Calculated properties

We ran r2SCAN+U on O$_{3}$Ti$_{2}$ [P2$_{1}$/c] and found that its magnetization M is 0.0 Bohr magnetons per atom.

When Be$_{2}$Pt$_{2}$Y [I4/mmm] is calculated with DFT-LDA, the magnetization M is 0.0 Bohr magnetons per atom.

When AgScSe$_{2}$ [P$\bar{3}$m1] is calculated with HSE06 hybrid DFT, the magnetization M is 0.0 Bohr magnetons per atom.

We ran r2SCAN meta-GGA on Ba$_{2}$Bi$_{2}$Tl [Immm] and found that its magnetization M is 0.0 Bohr magnetons per atom.

When Hf2AsN2 [R-3m] is calculated with vdW-DF3-opt2, the magnetization M is 0.0 Bohr magnetons per atom.

When NNd [Fm$\bar{3}$m] is calculated with r2SCAN meta-GGA (remark: 4f moments left out), the magnetization M is 0.0 Bohr magnetons per atom. Experiment gives NNd (Fm-3m) a saturation moment per atom of 1.55 μB (NaCl type, 0 K).

When Ta$_{2}$Te$_{3}$ [C2/m] is calculated with rev-vdW-DF2, the magnetization M is 0.0 Bohr magnetons per atom.

We ran r2SCAN meta-GGA on HfMoNb$_{4}$Ti$_{2}$ [R$\bar{3}$m] and found that its magnetization M is 0.0 Bohr magnetons per atom.

When F$_{6}$NOP [P2$_{1}$] is calculated with r2SCAN+rVV10, the magnetization M is 0.0 Bohr magnetons per atom.

When Ag$_{2}$CuPSe$_{4}$ [Pmn2$_{1}$] is calculated with r2SCAN meta-GGA, the magnetization M is 0.0 Bohr magnetons per atom.

When PSbSn$_{4}$Te$_{4}$ [C2/m] is calculated with r2SCAN meta-GGA, the magnetization M is 0.0 Bohr magnetons per atom.

We ran HSEsol on As$_{6}$Ba$_{3}$Cd$_{5}$Mg [I$\bar{4}$m2] and found that its magnetization M is 0.0 Bohr magnetons per atom.

We ran r2SCAN meta-GGA on SrTcO3 [Pm-3m] and found that its magnetization M is 0.0 Bohr magnetons per atom.

We ran r2SCAN meta-GGA on CaN$_{3}$TaZn [Cc] and found that its magnetization M is 0.0 Bohr magnetons per atom.

We ran r2SCAN meta-GGA on B2 MnV and found that its magnetization M is 0.1 Bohr magnetons per atom.

We ran r2SCAN meta-GGA on Co$_{6}$MnNi [Fm$\bar{3}$m] and found that its magnetization M is 1.9 Bohr magnetons per atom.